Relaxed structures from a DFT study of interstitial H in amorphous In2O3 (in cells of 150 atoms)

They can include metastable forms and reference structures, such as a clean host or a free molecule. Learned potentials proposed many of the starting structures, and made any amorphous part.

A periodic cell (1 H, 60 In and 90 O atoms, charge -1), relaxed in HSE06:
151
Lattice="12.582 0 0 0 12.582 0 0 0 12.582" pbc="T T T"
In 6.145 5.729 0.319
In 4.925 11.493 0.301
O 3.003 12.374 0.32
In 3.517 8.062 0.424
O 7.681 8.435 0.428
O 10.805 3.643 0.51
O 0.315 9.885 0.5
In 11.404 11.809 0.478
In 8.666 3.817 0.593
O 6.259 3.645 0.794
In 9.545 6.871 0.776
O 11.805 6.494 0.853
O 8.92 11.521 0.936
O 1.304 4.507 1.051
O 4.072 5.89 1.064
O 4.901 9.606 1.391
O 8.26 1.98 1.58
O 1.246 1.742 1.689
In 5.719 1.886 1.779
In 11.768 2.402 1.81
O 9.954 8.805 1.84
O 9.07 5.31 2.041
In 1.114 6.539 2.031
O 2.329 8.317 2.157
O 6.49 6.35 2.258
In 6.616 8.494 2.268
O 4.906 12.461 2.275
O 11.426 11.358 2.462
In 2.746 0.381 2.587
In 0.478 9.803 2.635
O 3.793 2.356 2.808
O 2.179 10.982 2.845
In 9.158 10.961 2.926
In 1.967 3.548 3.004
In 4.454 6.147 3.154
O 10.784 1.411 3.312
O 12.464 3.679 3.343
In 3.655 9.55 3.348
O 7.09 10.288 3.302
O 2.45 5.586 3.356
O 12.485 7.884 3.351
In 8.693 1.887 3.552
O 5.027 8.076 3.698
O 6.437 1.711 3.751
In 8.023 5.638 3.816
In 10.333 8.172 3.813
O 8.109 7.795 3.89
In 6.047 12.079 4.002
O 8.384 12.547 4.184
In 11.967 12.563 4.213
O 5.523 4.898 4.413
O 1.458 0.494 4.495
O 8.876 3.658 4.518
O 10.168 6.151 4.573
O 0.015 10.568 4.643
In 4.968 2.894 4.737
O 9.674 10.071 4.703
O 4.143 11.105 4.788
In 11.366 4.479 4.851
O 2.664 3.315 5.061
O 2.363 8.89 5.207
In 7.16 9.159 5.234
In 0.599 7.64 5.427
O 0.454 5.583 5.529
In 1.899 11.006 5.502
O 4.554 1.222 5.926
O 11.238 8.265 5.86
O 6.677 11.248 5.87
O 7.882 5.692 6.042
O 10.78 12.494 6.043
In 2.37 1.566 6.177
In 11.078 10.299 6.347
In 8.537 12.329 6.267
In 5.747 5.66 6.437
O 5.694 7.953 6.392
In 2.084 4.729 6.484
In 9.593 6.952 6.463
O 6.2 3.459 6.573
In 8.379 3.668 6.599
O 3.652 6.028 6.648
O 10.786 3.608 6.685
O 8.427 8.594 6.812
In 4.725 11.583 6.825
In 3.463 8.075 6.925
O 2.664 12.267 7.042
O 0.414 10.858 7.199
O 8.798 1.654 7.274
O 0.622 1.643 7.422
In 11.108 1.515 7.462
O 1.236 7.74 7.471
O 3.804 9.929 7.743
In 5.187 2.087 7.848
O 3.25 2.995 7.751
O 8.762 11.421 8.035
O 10.598 6.432 8.146
In 6.904 8.18 8.153
O 5.607 0.072 8.343
O 0.877 4.61 8.252
H 6.542 10.119 8.277
O 6.107 6.026 8.476
O 10.919 9.588 8.533
In 11.18 4.52 8.64
In 0.516 9.367 8.605
In 1.188 12.453 8.587
O 8.725 4.206 8.695
O 11.637 0.099 9.186
O 3.012 7.611 9.316
In 8.479 2.194 9.447
O 10.729 2.578 9.366
In 1.955 3.156 9.393
In 1.241 6.411 9.418
In 7.005 11.516 9.437
O 6.348 2.488 9.48
In 10.299 7.851 9.623
O 5.462 8.387 9.597
In 10.066 11.27 9.607
O 8.218 7.414 9.675
In 3.787 9.665 9.786
O 1.706 10.716 9.76
In 7.61 5.417 9.936
In 4.579 6.387 9.917
O 2.136 1.175 9.975
O 0.029 8.041 10.093
O 8.521 0.235 10.343
O 2.758 5.027 10.284
O 11.996 5.488 10.358
O 8.247 10.066 10.604
In 11.738 1.472 10.836
O 5.751 4.91 10.939
O 5.559 10.784 10.994
In 6.608 8.863 11.249
O 0.621 2.969 11.258
In 5.81 2.766 11.439
O 10.848 10.708 11.431
O 8.139 2.707 11.472
O 10.329 7.972 11.712
O 3.192 9.674 11.759
O 5.206 7.39 11.9
In 1.664 11.003 11.875
O 0.434 0.089 11.974
O 3.707 2.863 12.046
O 8.225 5.623 12.047
In 2.071 1.548 12.145
In 12.455 8.057 12.15
In 12.277 4.741 12.228
In 8.395 0.743 12.434
In 2.918 4.795 12.356
O 1.732 6.945 12.403
In 9.275 9.73 12.429
O 6.137 0.796 12.537
O 10.594 1.067 12.541

A periodic cell (1 H, 60 In and 90 O atoms, charge -1), relaxed in r2SCAN:
151
Lattice="12.582 0 0 0 12.582 0 0 0 12.582" pbc="T T T"
In 9.28 9.754 0.008
O 10.819 3.504 0.07
O 6.186 0.914 0.171
In 6.225 5.792 0.316
In 3.561 8.048 0.35
O 3.144 12.286 0.309
O 0.546 9.806 0.404
In 11.758 11.658 0.356
In 8.684 3.877 0.542
O 7.632 8.403 0.453
In 5.099 11.516 0.565
In 9.65 6.829 0.709
O 11.891 6.422 0.767
O 6.417 3.699 0.863
O 1.336 4.396 0.965
O 4.187 5.945 1.012
O 8.686 11.508 1.066
O 4.858 9.541 1.444
O 8.905 2.085 1.595
O 1.286 1.554 1.659
In 5.278 2.108 1.733
In 11.167 2.17 1.686
O 10.04 8.635 1.733
O 9.192 5.274 2.008
In 1.111 6.513 2.018
O 2.385 8.195 2.122
O 11.368 11.084 2.247
O 6.54 6.338 2.289
In 6.62 8.522 2.363
O 4.797 12.564 2.427
In 2.685 0.305 2.717
In 0.406 9.821 2.661
In 1.658 3.372 2.812
O 2.138 10.906 2.874
In 9.345 11.373 3.039
O 3.614 2.429 3.147
O 12.134 3.432 3.072
In 4.406 6.056 3.137
O 10.487 0.836 3.237
O 2.388 5.342 3.303
O 12.454 7.899 3.308
In 3.616 9.46 3.364
O 7.008 10.368 3.379
O 6.444 1.917 3.464
In 8.543 1.923 3.604
O 4.954 7.955 3.725
In 8.079 5.667 3.776
In 10.275 8.167 3.755
O 8.094 7.843 3.883
In 5.977 12.118 4.155
O 8.14 0.066 4.413
O 5.495 4.801 4.37
O 1.517 0.588 4.549
O 10.142 6.157 4.495
In 11.956 0.395 4.611
O 8.965 3.649 4.564
O 9.574 10.097 4.682
O 12.488 10.846 4.651
In 5.129 2.8 4.804
In 11.216 4.228 4.831
O 4.056 11.056 4.802
O 2.205 8.862 5.084
O 0.328 5.494 5.222
In 7.453 9.313 5.262
In 0.505 7.542 5.364
In 1.885 11.028 5.505
O 11.781 2.243 5.664
O 5.135 0.957 5.844
O 11.184 8.26 5.85
O 7.781 5.732 5.988
In 1.984 4.594 6.074
O 6.642 11.123 6.082
In 2.15 1.813 6.228
In 5.663 5.659 6.334
O 3.539 5.947 6.289
In 11.087 10.308 6.288
O 10.601 12.363 6.321
O 5.581 7.923 6.371
In 9.677 6.771 6.509
In 8.429 12.39 6.476
O 6.216 3.439 6.624
In 8.366 3.769 6.665
In 3.406 7.996 6.686
O 10.411 4.54 6.796
In 4.654 11.529 6.844
O 8.426 8.479 6.965
O 2.666 12.481 6.976
O 0.463 10.879 7.204
O 8.835 1.749 7.366
O 1.173 7.695 7.401
In 11.192 1.543 7.537
O 3.487 9.914 7.495
O 3.464 2.796 7.8
In 5.322 1.904 7.853
O 0.779 1.734 7.953
O 1.051 4.649 8.038
In 6.722 8.079 8.082
O 8.446 11.407 8.241
O 6.021 5.989 8.434
O 10.292 6.698 8.494
O 10.886 9.713 8.518
In 0.408 9.328 8.559
In 1.258 12.375 8.618
O 5.292 12.449 8.624
O 8.671 4.212 8.832
In 10.952 4.739 8.806
O 3.321 7.483 8.982
O 11.633 0.124 9.236
In 1.949 3.119 9.223
In 1.344 6.373 9.204
O 5.804 9.533 9.29
O 10.764 2.66 9.368
In 8.552 2.16 9.513
O 6.414 2.253 9.538
In 3.673 9.518 9.516
In 9.709 8.286 9.64
O 1.776 10.681 9.711
In 10.03 11.362 9.661
In 6.892 11.528 9.665
H 3.551 0.748 9.792
In 4.529 6.087 9.88
O 7.73 7.482 9.858
In 7.553 5.422 9.977
O 2.66 1.038 10.052
O 0.632 8.101 10.139
O 2.808 4.907 10.274
O 12.225 5.461 10.286
O 8.58 0.22 10.485
O 8.503 9.888 10.521
In 11.759 1.538 10.868
O 5.765 4.766 10.973
O 0.853 2.838 11.105
In 6.63 8.871 11.232
In 5.944 2.699 11.507
O 8.163 2.654 11.522
O 10.847 10.638 11.455
O 5.195 7.342 11.559
O 10.375 7.934 11.613
O 3.516 9.638 11.562
O 6.243 10.928 11.577
O 0.632 0.041 11.746
In 1.926 10.92 11.821
O 8.243 5.664 12.009
In 12.489 7.994 12.025
In 2.174 1.497 12.249
In 12.383 4.673 12.154
In 2.981 4.799 12.37
O 1.848 6.826 12.386
O 3.873 2.802 12.483
In 8.403 0.702 12.564
O 10.735 0.871 12.573

A periodic cell (1 H, 60 In and 90 O atoms, charge -1), relaxed in HSE06:
151
Lattice="12.582 0 0 0 12.582 0 0 0 12.582" pbc="T T T"
In 9.265 9.756 0.031
O 10.801 3.572 0.127
O 6.202 0.921 0.191
In 6.225 5.796 0.326
In 11.762 11.672 0.34
O 3.164 12.265 0.262
In 3.563 8.058 0.355
O 0.549 9.817 0.368
O 7.604 8.445 0.462
In 8.668 3.886 0.551
In 5.101 11.522 0.567
O 11.912 6.425 0.74
In 9.68 6.815 0.695
O 6.415 3.702 0.868
O 1.329 4.378 0.924
O 4.189 5.949 1.011
O 8.726 11.531 1.091
O 4.841 9.551 1.439
O 8.911 2.095 1.61
O 1.362 1.555 1.659
In 5.288 2.108 1.74
In 11.144 2.21 1.692
O 10.044 8.608 1.713
O 9.175 5.294 2.003
In 1.123 6.54 1.984
O 2.347 8.256 2.103
O 11.412 11.07 2.217
O 6.538 6.334 2.3
In 6.598 8.519 2.371
O 4.793 12.572 2.43
In 0.447 9.82 2.633
In 2.701 0.324 2.754
In 1.668 3.382 2.783
O 2.146 10.929 2.907
In 9.449 11.447 3.036
O 3.634 2.455 3.141
O 12.154 3.396 3.101
In 4.404 6.037 3.134
O 10.521 0.845 3.24
O 2.374 5.356 3.237
O 12.456 7.922 3.306
In 3.615 9.466 3.367
O 6.933 10.352 3.399
O 6.448 1.918 3.471
In 8.536 1.93 3.613
O 4.916 7.939 3.687
In 10.287 8.174 3.733
In 8.101 5.699 3.776
O 8.11 7.866 3.867
In 5.975 12.117 4.159
O 8.161 0.069 4.41
O 5.445 4.795 4.393
O 10.15 6.174 4.505
In 11.985 0.452 4.634
O 1.534 0.623 4.568
O 8.977 3.647 4.565
O 9.604 10.118 4.633
O 12.492 10.909 4.646
In 5.13 2.8 4.804
O 4.058 11.049 4.811
In 11.223 4.235 4.853
O 2.188 8.863 5.092
O 0.337 5.491 5.233
In 7.533 9.383 5.222
In 0.491 7.538 5.363
In 1.883 11.025 5.492
O 11.733 2.259 5.695
O 5.102 0.967 5.837
O 11.178 8.284 5.841
O 7.769 5.725 5.969
In 1.985 4.57 6.075
O 6.661 11.153 6.075
In 2.214 1.797 6.262
In 5.642 5.657 6.341
O 3.515 5.933 6.283
In 11.119 10.331 6.262
O 10.599 12.367 6.331
O 5.522 7.865 6.4
In 9.656 6.792 6.502
In 8.434 12.414 6.488
O 6.225 3.428 6.625
In 8.363 3.776 6.66
In 3.379 7.976 6.69
O 10.389 4.562 6.807
In 4.66 11.512 6.84
O 8.382 8.48 6.923
O 2.665 12.442 6.972
O 0.466 10.843 7.202
O 8.821 1.761 7.378
O 1.155 7.686 7.398
O 3.52 9.889 7.502
In 11.196 1.533 7.557
O 0.789 1.7 7.949
In 5.353 1.893 7.856
O 3.486 2.73 7.858
O 1.131 4.629 8.038
In 6.698 8.076 8.061
O 8.445 11.434 8.253
O 6.005 5.979 8.447
O 10.234 6.702 8.491
O 10.874 9.706 8.533
In 0.385 9.3 8.561
In 1.262 12.342 8.601
O 5.335 12.441 8.589
In 10.857 4.737 8.829
O 8.65 4.209 8.859
O 3.3 7.457 8.993
O 11.629 0.105 9.235
In 1.956 3.099 9.231
In 1.336 6.346 9.187
O 5.802 9.516 9.292
O 10.749 2.639 9.373
In 8.542 2.151 9.529
In 3.67 9.484 9.507
O 6.414 2.235 9.561
In 9.7 8.287 9.658
O 1.755 10.65 9.696
In 10.018 11.354 9.666
In 6.892 11.518 9.67
H 3.536 0.744 9.787
O 7.719 7.489 9.834
In 4.522 6.08 9.894
In 7.534 5.442 9.981
O 2.643 1 10.054
O 0.579 8.045 10.117
O 12.212 5.394 10.245
O 2.812 4.9 10.302
O 8.58 0.219 10.504
O 8.495 9.88 10.535
In 11.786 1.507 10.844
O 5.772 4.768 10.984
O 0.855 2.807 11.096
In 6.626 8.871 11.227
In 5.953 2.703 11.519
O 8.169 2.651 11.54
O 3.486 9.602 11.536
O 10.801 10.667 11.48
O 5.201 7.337 11.565
O 10.383 7.936 11.611
O 6.217 10.926 11.566
O 0.643 0.03 11.75
In 1.936 10.918 11.794
O 8.234 5.676 12.014
In 12.498 8.007 12.02
In 12.382 4.664 12.129
In 2.193 1.481 12.248
In 2.993 4.791 12.382
O 1.856 6.84 12.409
O 3.884 2.796 12.474
In 8.415 0.71 12.573
O 10.777 0.915 12.58

A periodic cell (60 In and 90 O atoms), relaxed in r2SCAN:
150
Lattice="12.582 0 0 0 12.582 0 0 0 12.582" pbc="T T T"
O 10.726 0.855 0
In 9.223 9.816 0.026
O 10.797 3.511 0.1
O 6.198 0.857 0.167
In 3.636 7.935 0.251
O 3.127 12.235 0.267
In 6.165 5.686 0.367
In 11.795 11.681 0.378
In 8.681 3.861 0.546
O 7.656 8.428 0.504
O 0.563 9.859 0.512
In 5.066 11.454 0.485
In 9.33 6.91 0.728
O 12.167 6.581 0.753
O 6.433 3.616 0.925
O 1.435 4.538 0.963
O 4.157 5.833 1.06
O 8.722 11.54 1.103
O 4.869 9.508 1.441
O 1.336 1.56 1.522
O 8.892 2.071 1.611
In 11.162 2.18 1.695
O 10.166 8.635 1.68
In 5.295 2.029 1.75
O 2.395 8.075 1.946
O 9.208 5.293 2.001
In 1.104 6.46 2.201
O 6.579 6.328 2.288
O 11.42 11.139 2.297
In 6.574 8.475 2.395
O 4.768 12.509 2.375
In 2.663 0.286 2.615
In 1.685 3.317 2.737
In 0.403 9.855 2.743
O 2.17 10.878 2.837
O 12.157 3.503 3.016
O 3.68 2.491 3.138
In 9.437 11.405 3.061
In 4.375 5.981 3.163
O 10.538 0.871 3.255
In 3.594 9.41 3.29
O 2.376 5.261 3.41
O 12.505 7.918 3.408
O 7.059 10.3 3.367
O 6.422 1.716 3.556
In 8.552 1.896 3.621
O 4.897 7.9 3.712
In 10.309 8.133 3.731
In 8.081 5.637 3.793
O 8.143 7.818 3.874
In 6.014 12.011 4.026
O 1.515 1.072 4.34
O 8.217 0.019 4.406
O 5.6 4.807 4.365
O 10.197 6.137 4.5
In 12.027 0.469 4.634
O 8.913 3.647 4.56
O 9.657 10.075 4.668
O 0.071 10.967 4.716
In 5.167 2.83 4.78
In 11.223 4.213 4.83
O 4.081 11.019 4.789
O 2.227 8.71 5.079
O 0.396 5.387 5.345
In 7.559 9.324 5.26
In 0.48 7.47 5.467
O 11.675 2.283 5.646
In 1.949 10.722 5.742
O 4.589 1.178 5.944
O 11.19 8.262 5.876
O 7.809 5.722 6.021
O 6.665 11.189 5.993
In 2.35 1.507 6.175
O 3.594 5.903 6.232
In 11.132 10.312 6.329
O 10.652 12.361 6.318
In 5.707 5.619 6.372
O 5.609 7.871 6.352
In 9.696 6.748 6.522
In 8.473 12.394 6.484
O 6.216 3.398 6.639
In 1.911 4.839 6.599
In 8.398 3.765 6.698
In 3.461 7.913 6.719
O 10.416 4.554 6.807
In 4.707 11.49 6.808
O 8.429 8.466 6.983
O 2.639 12.259 7.037
O 3.111 3.136 7.256
O 0.453 10.732 7.303
O 8.844 1.739 7.373
O 3.52 9.859 7.43
In 11.2 1.542 7.539
O 1.182 7.555 7.488
O 0.787 1.633 7.745
In 5.186 1.976 7.878
In 6.699 8.038 8.08
O 8.525 11.355 8.215
O 0.775 4.667 8.326
O 5.518 12.502 8.421
O 5.934 5.974 8.49
O 10.36 6.704 8.483
In 0.389 9.188 8.649
O 10.888 9.675 8.57
In 1.275 12.373 8.747
O 8.634 4.217 8.845
In 11.076 4.769 8.815
O 3.342 7.489 8.953
In 1.821 2.983 9.19
O 11.645 0.137 9.267
O 10.779 2.685 9.348
O 5.818 9.553 9.256
In 8.528 2.177 9.502
O 6.336 2.339 9.51
In 3.689 9.51 9.496
In 9.663 8.253 9.605
In 6.951 11.505 9.622
In 1.387 6.35 9.687
O 1.817 10.602 9.715
In 10.085 11.334 9.691
O 7.714 7.455 9.842
O 2.573 1.147 9.896
In 7.454 5.381 9.987
In 4.433 6.09 9.999
O 2.961 4.534 10.059
O 0.577 8.181 10.384
O 8.615 0.217 10.464
O 12.114 5.57 10.46
O 8.526 9.902 10.52
In 11.727 1.581 10.897
O 5.683 4.718 11.043
O 0.768 2.888 11.188
In 6.664 8.862 11.214
In 5.906 2.638 11.511
O 8.131 2.633 11.515
O 2.57 6.574 11.548
O 10.925 10.501 11.523
O 5.341 7.316 11.615
O 10.152 7.864 11.623
O 3.608 9.632 11.565
O 6.321 10.918 11.563
O 0.624 12.545 11.673
In 1.934 10.824 11.821
In 2.204 1.413 12.04
O 8.144 5.614 12.018
In 12.108 8.292 12.137
In 3.072 4.622 12.261
In 12.365 4.716 12.275
O 3.907 2.674 12.499
In 8.391 0.7 12.558
